Simulation summary

Within HSE06-D3(BJ)//r2SCAN+rVV10, the etch step (*Si)2(*SiH)SiF + HF(g) → (*Si)(*SiH)SiF2 + *SiH (HF breaking the Si-Si back bond; doped with As; As in place of a subsurface Si, two bonds from the site) on Si(100)-(2×1):H with one H per dimer atom (1.18 nm² cell) (remark: not checked against measurements; a state is metallic, and so sensitive to the k-mesh; its electronic state is in doubt) is found to have an adsorption energy before reaction (negative if bound) of -0.33 eV and a reaction energy (from the separated reactants to the product, at the best site found) of -0.60 eV.
Within HSE06-D3(BJ)//r2SCAN+rVV10, the reaction BH3(g) → BH2* + H* (dissociative adsorption) at the two atoms of one dimer (bare Ge and bare Ge) on otherwise H-terminated Si(001)-(2×1) (2.36 nm² cell) (remark: not checked against measurements) is found to have an adsorption energy before reaction (negative if bound) of -1.65 eV and a reaction energy (from the separated reactants to the product) of -1.81 eV.
Within ωB97M-V//r2SCAN+rVV10 with a CCSD(T) cluster correction, the reaction O-H* + SiMe3(NC4H8) → O-SiMe3* + pyrrolidine (first ligand exchange) on α-cristobalite SiO2(101) with 4.9 single Si-OH groups per nm² (1.63 nm² cell) (remark: not checked against measurements) is found to have an adsorption energy before reaction (negative if bound) of -1.05 eV and a reaction energy (from the separated reactants to the separated products) of -0.87 eV.
The reaction H(g) + Cl* → HCl(g) (abstraction by a radical) at a surface Si atom on otherwise H-covered 4H-SiC(11-20) (a neighbouring C bears H, 1.07 nm² cell) was studied in ωB97M-V//r2SCAN+rVV10 (remark: not checked against measurements), where its adsorption energy before reaction (negative if bound) equals 0.04 eV, its reaction energy (from the separated reactants to the separated products) equals 0.45 eV, its reaction energy (from the separated reactants to the adsorbed products, before desorption) equals 0.30 eV and its desorption energy of the gaseous product equals 0.15 eV.
Within ωB97M-V//r2SCAN+rVV10, the ligand transfer F* + BCl3 → Cl* + BFCl2, which hands Cl to a top Zr atom (originally bonded to 5 F and 3 O) on ZrO2(-111) (monoclinic, fluorinated surface, 18.0 F/nm²) (1.33 nm² cell) (remark: not checked against measurements; the starting site has a lower form; the surface is metastable, as it has a lower form) is found to have an adsorption energy before reaction (negative if bound) of -0.48 eV, a reaction energy (from the separated reactants to the separated products) of -0.22 eV and a reaction energy (from the separated reactants to the adsorbed products, before desorption) of -0.14 eV.
The etch step (*Ge)(*GeH)2GeH + HF(g) → (*GeH)2GeHF + *GeH (HF breaking the Ge-Ge back bond) on H/Ge(110) at a coverage of one H on every top-layer Ge atom (1.36 nm² cell) was studied in HSE06-D3(BJ)//r2SCAN+rVV10 (remark: not checked against measurements), where its adsorption energy before reaction (negative if bound) equals -0.13 eV and its reaction energy (from the separated reactants to the product) equals 0.39 eV.
Within HSE06-D3(BJ)//r2SCAN+rVV10 with a ωB97M-V cluster correction, the reaction NH2* + aniline → NHPh* + NH3 (surface group's replacement) on β-Si3N4(10-10) terminated with 4.5 NH2 and 4.5 NH groups per nm² (1.32 nm² cell) (remark: not checked against measurements) is found to have an adsorption energy before reaction (negative if bound) of -0.94 eV, a reaction energy (from the separated reactants to the separated products) of -0.13 eV, a reaction energy (from the separated reactants to the adsorbed products, before desorption) of -0.49 eV and a desorption energy of the gaseous product of 0.36 eV.
The etch step *AlCl + *OH + HCl(g) → *AlCl-Cl + H2O(g) (HCl turning OH into H2O) on chlorinated α-Al2O3(0001), with 5.1 terminal Cl and 5.1 bridging OH per nm² (1.37 nm² cell) was studied in rev-vdW-DF2//r2SCAN+rVV10 (remark: not checked against measurements), where its adsorption energy before reaction (negative if bound) equals -0.17 eV and its reaction energy (from the separated reactants to the separated products) equals 1.07 eV.
Within r2SCAN+rVV10, the etch step HCl(g) → Cl (on 1 Hf) + H (on 1 O) (HCl splitting its H-Cl bond, starting over Hf and O) on hydroxylated monoclinic HfO2(001), with 7.6 bridging OH per nm² (1.06 nm² cell) (remark: not checked against measurements) is found to have an adsorption energy before reaction (negative if bound) of -0.40 eV and a reaction energy (from the separated reactants to the product) of -1.60 eV.
The reaction N-AlEt2* + NH3 → N-AlEt(NH2)* + C2H6 (co-reactant's ligand exchange; following N-H* + AlEt3 → N-AlEt2* + C2H6; the grafted Al is bonded to one N and one NH2 of the surface) on AlN (10-10) surface, NH2:Al = 1:1 and H:N = 1:1 in the top layer, NH2 on Al and H on N (0.93 nm² cell) was studied in ωB97M-V//r2SCAN+rVV10 (remark: not checked against measurements), where its adsorption energy before reaction (negative if bound) equals -0.42 eV, its reaction energy (from the separated reactants to the separated products) equals -0.61 eV, its reaction energy (from the separated reactants to the separated products, at the best site found) equals -1.23 eV, its reaction energy (from the separated reactants to the adsorbed products, before desorption) equals -0.93 eV and its desorption energy of the gaseous product equals 0.32 eV.